First-principles data

GaN, Ga vacancy adjacent to a substitutional Sn impurity at the Ga site, charge 0, spin 1, about Cs symmetry, nucleus: N with 3 Ga at 1.92 to 1.93 Å, with the most spin, mean of 2 alike by HSE06 => atomic p spin population ρ$_{p}$ (PAW sphere) 0.546 electrons
Ta$_{72}$Si$_{18}$C$_{10}$ in amorphous form, from a melt-quench simulation by PBEsol (remark: a learned potential made the glass) => closest C···C contact 2.55 angstrom, minimum C–Si nearest-neighbour separation 2.88 angstrom, minimum C–Ta nearest-neighbour separation 2.05 angstrom, closest Si···Si contact 2.40 angstrom, minimum Si–Ta nearest-neighbour separation 2.45 angstrom, closest Ta···Ta contact 2.45 angstrom
gas-phase ion-pair formation e⁻ + SiI(NMe2)3 → SiI(NMe2)2⁻ + NMe2⁺ (rearranged) + e⁻ by ωB97M-V//ωB97X-D3(BJ) (remark: not checked against measurements) => thermochemical onset at 0 K 7.81 eV
RuSi (space group Pm-3m), Ca migration by the vacancy mechanism, on Si's site, paired with a vacancy of Si by r²SCAN (remark: this method missed its lab check; may not be converged with the cell's size) => activation energy of diffusion at a fixed vacancy concentration 2.70 eV
o-HfO$_{2}$ (space group Pca2$_{1}$), substitutional N impurity at the O site adjacent to a substitutional Mg impurity at the Hf site, defect charge +2, O site with CN = 3, C1 point symmetry by HSE06 at r2SCAN's lattice => mean N–O distance (defect N to 2 O neighbours) 1.340 angstrom
Ge(111) surface with each topmost Ge atom bonded to one H atom, etch step (*Ge)3GeH + N2O(g) → (*Ge)2GeH-O-*Ge + N2(g) (N2O inserting O into the Ge-Ge back bond), simulation box with 1.25 nm² in-plane area by r2SCAN+rVV10 => change Δp in the outward component of the cell's electric dipole moment from the starting surface to the activated complex -0.13 e Å, Hirshfeld charge on the reacting N atom at the transition state 0.10 e, Hirshfeld charge on the reacting O atom at the transition state -0.18 e, outward surface dipole change per cell from before to after the step, with any gas-phase product removed -0.10 e Å
amorphous ternary oxide containing indium and zinc in a mole ratio of 1 to 2, O atom (neighbours Zn at 1.98 Å (which has 4 O), Zn at 2.10 Å (4 O), In at 2.11 Å (5 O), In at 2.15 Å (5 O)), defect-free, melt-quenched sample 6, broadened by 1 eV, energy scale aligned to the experimental peak of ZnO by LAK with a full core hole on r2SCAN geometries (remark: such values missed their lab check; a learned potential made the glass) => X-ray absorption onset E$_{onset}$ at the O K edge (0.25 Mb criterion) 531.75 eV, center of mass of the O K-edge XAS spectrum between 528 and 548 eV 538.23 eV, O K-edge NEXAFS peak position (1st of 2) 534.7 eV, position of the 2nd of 2 oxygen K-edge absorption peaks 537.7 eV
amorphous ternary oxide containing gallium and zinc in a mole ratio of 5 to 1, O atom (neighbours Ga at 1.85 Å (which has 4 O), Ga at 1.92 Å (4 O), Ga at 1.97 Å (4 O); 1.42 Å from the defect) at an O vacancy (charge +2; the missing O was bonded to 3 Ga; nearest metals Ga at 2.0 Å, Ga at 2.2 Å, Ga at 2.2 Å, Ga at 3.1 Å and Ga at 3.6 Å) by HSE06 ΔSCF on r2SCAN geometries (remark: not checked against measurements; a learned potential made the glass; without the cell's charged background, about 0.2 eV higher per unit of positive charge) => O 1s BE shift vs. mean O BE of the defect-free film 0.88 eV
Si(100)-(2×1):H,OH with one of each on every dimer and all OH along the same edge of the row, C atom (in a molecule with no bond to the surface; bonded to O and 2 C) of intact adsorbed acetone, at a coverage of 0.85/nm² by r2SCAN ΔSCF on r2SCAN+rVV10 geometries (remark: the surface is metastable, as it has a lower form; at best metastable, as a reacted form is lower; less sure, as electrons probably drifted into a level that the hole pulls down; a charge-transfer final state, so the main line may lie higher) => E$_{B}$(C 1s) (adsorbate-free surface E$_{vac}$ = 0, calibrated to one experimental line) 291.78 eV
amorphous ternary oxide containing indium and gallium in a mole ratio of 1 to 5, O atom (bonded to 3 Ga at 1.80 to 2.01 Å), no defects, quench #5 by r²SCAN (remark: such values missed their lab check; a learned potential made the glass) => oxygen-17 quadrupolar coupling C_Q 5.46 MHz, η$_{Q}$ 0.51
α-Al$_{2}$O$_{3}$ (space group R-3c), substitutional Ga impurity at the Al site adjacent to a substitutional C impurity at the O site, charge +3, spin 1/2, about C1 symmetry, nucleus: O with 1 C at 1.42 Å and 3 Al at 1.95 to 2.08 Å, 1.42 Å from the atom with the most spin by HSE06 => atomic p spin population ρ$_{p}$ (PAW sphere) 0.051 electrons
shorted MIM structure of (001)-oriented P4mm PbZr$_{0.5}$Ti$_{0.5}$O$_{3}$ with (101)-oriented, oxygen-terminated RuO$_{2}$ plates, 11 cation planes thick, ending in (Zr,Ti)O2, ordered alloy, rutile RuO2 strained to fit the film, abrupt single-domain model, planes counted from the interface that the polarization points away from by r2SCAN+rVV10 (remark: not checked against measurements; the electrode is strained by up to 5.5%; an electrode reconstructed) => plane-resolved DOS at E = E$_{F}$ in cation plane no. 1 0.044 per eV per cation, plane-resolved DOS at E = E$_{F}$ in cation plane no. 2 0.0082 per eV per cation, plane-resolved DOS at E = E$_{F}$ in cation plane no. 3 0.0010 per eV per cation, plane-resolved DOS at E = E$_{F}$ in cation plane no. 4 0.00028 per eV per cation, plane-resolved DOS at E = E$_{F}$ in cation plane no. 5 5.4e-05 per eV per cation, plane-resolved DOS at E = E$_{F}$ in cation plane no. 6 2.4e-05 per eV per cation
aqueous cleavage of the Si-Ge bond of Si(OH)2-Ge on an edge of a ten-atom cage cut from silicon and capped with H, as on a (100) face, with Si elsewhere (a cluster model of SiGe) by HF, 3 additional explicit H₂O, etchant at 1 mol L⁻¹, associative reaction path by ωB97M-V/C-PCM//B3LYP-D4 (remark: this method missed its lab check; ωB97M-V's barriers for Ge and SiGe are far above those from measured etch rates) => effective activation Gibbs energy at 25 °C (maximum rise above the lowest preceding minimum, reactants included) 63.1 kJ/mol, log10 of the pseudo-first-order Eyring rate constant per bond in s⁻¹ at 25 °C and 1 mol/L etchant 1.7
amorphous multicomponent oxide with In, Ga and Zn cations in a mole ratio of 1:4:1, Ga atom (with a share of the trapped electrons; neighbours O at 1.93, 1.93 and 1.94 Å; nearest metal Zn at 2.47 Å; 1.46 Å from the defect) at an O vacancy (charge 0; the missing O was bonded to 2 Ga and 1 Zn; nearest metals Zn at 1.3 Å, Ga at 1.5 Å, Ga at 2.9 Å, Ga at 3.2 Å and Ga at 3.3 Å) by HSE06 on r2SCAN geometries (remark: such values missed their lab check; a learned potential made the glass) => ⁷¹Ga quadrupole coupling constant (C_Q) -27.3 MHz, η$_{Q}$ 0.37
H-covered AlN(0001)-2×2 with N adatoms, neutral As atom on N's site, simulation box cross-sectional area: 1.00 nm2 by r2SCAN+rVV10 => mean length of the As atom's bonds to the host (in the sixth atomic layer) 2.38 Å
dissociation of adsorbed SiH$_{3}$I into adsorbed SiH$_{3}$ and I on Ni/Si-terminated NiSi(010) (b < a < c setting) by harmonic transition-state theory on RPBE//rev-vdW-DF2 (remark: a pose with a barely broken bond is lower; it probably has a faster way to split) => log10 of the site-normalized backward rate constant in s⁻¹ at unit coverages, 300 °C 6.5
reaction HCl* → Cl* + H* on Ni-terminated δ-Ni2Si(100) (axes b < a < c) precovered with 5.7 Cl per nm², slab area 1.05 × 10⁻¹⁴ cm² per cell by harmonic transition-state theory on optB88-vdW//rev-vdW-DF2 (remark: the same calculation in rev-vdW-DF2 missed its lab check on clean surfaces' barriers; any barrier to entering the layer is left out) => log10 γ (reaction probability per gas-phase collision with the surface, no blocking by the layer, 300 °C) 0.0
zircon-type HfO$_{4}$Si, substitutional N impurity at the O site adjacent to a substitutional N impurity at the O site, charge +1, spin 1/2, about C1 symmetry, nucleus: Si with 3 O at 1.62 Å and 1 N at 1.76 Å, 2.56 Å from the atom with the most spin by HSE06 (remark: a lower, rearranged state exists) => Voronoi spin population of the atom 0.026 electrons, integrated s spin density inside the atomic PAW sphere 0.007 electrons, atomic p spin population ρ$_{p}$ (PAW sphere) 0.016 electrons, d contribution to the site's PAW-sphere spin magnetisation 0.006 electrons
amorphous multicomponent oxide with In, Ga and Zn cations in a mole ratio of 1:1:2, O atom (bonded to 2 In and 2 Zn; 3.68 Å from the defect) at an O vacancy holding two H (charge +2; as one H on metal and a hydroxyl; the missing O was bonded to 1 Ga and 2 Zn; nearest metals Ga at 1.9 Å, Zn at 2.0 Å, Zn at 2.5 Å, Ga at 3.3 Å and Zn at 3.4 Å) by HSE06 on r2SCAN geometries (remark: such values missed their lab check; a learned potential made the glass) => oxygen-17 quadrupolar coupling C_Q 3.57 MHz
interstitial H near the interface of Si$_{3}$N$_{4}$ on the polar faces of Al$_{0.25}$Ga$_{0.75}$N, inside the a-Si$_{3}$N$_{4}$ film, 0.1 Å from its boundary with nitrogen-face Al$_{0.25}$Ga$_{0.75}$N(000-1) (interface no. 2), bonding partners 1 N at net charge +1, 1 Si at net charge -1 by HSE06 (remark: one site in one model; includes a wider rearrangement of the stack; its depth differs with its charge; this method missed its lab check; includes rebonding) => mass-weighted atomic displacement on charge capture or emission, ΔQ (+1/-1) 13.4 amu^½ Å
gaseous MgCpI by ωB97X-D3(BJ) => electric dipole moment 2.95 D
interstitial C near the interface of Al2O3 on 4H-SiC(0001), 0.5 Å into the amorphous Al2O3 from interface 2, the C face, (000-1), of 4H-SiC against Al2O3, bonded to 1 C + 3 Si at charge +2, bonded to 2 Al + 1 C + 1 Si at charge -4 by HISS (remark: one site in one model; includes a wider rearrangement of the stack; involves a charge that breaks a bond of the interface's own; not converged with the cell's size; the same calculation in HSE06 missed its lab check) => U_eff (q = -1) -0.89 eV, U_eff (q = -2) 1.80 eV
amorphous multicomponent oxide with In, Ga and Zn cations in a mole ratio of 1:2:1, O atom (bonded to 2 Ga and 1 Zn; 2.92 Å from the defect) at an O vacancy (charge 0; the missing O was bonded to 2 Ga and 2 Zn; nearest metals Ga at 1.3 Å, Zn at 1.8 Å, Zn at 2.0 Å, Ga at 2.4 Å and Ga at 3.2 Å) by r²SCAN (remark: not checked against measurements; a learned potential made the glass; includes a lasting rearrangement of the glass; with the core hole its sign may differ) => initial-state O 1s binding energy relative to the average for oxygen in the defect-free film 0.20 eV, initial-state ΔBE(O 1s) vs. the same atom without the defect 0.12 eV
MnCl2(10-14), reaction Mn(CH3CN)2* + 2 Cl* → Mn vacancy + MnCl2(CH3CN)2(g) at a top Mn atom (originally bonded to 5 Cl), 1.58 nm² cell by ωB97M-V//r2SCAN+rVV10 (remark: not checked against measurements; a state may be metastable) => desorption energy of the volatile etch product 2.99 eV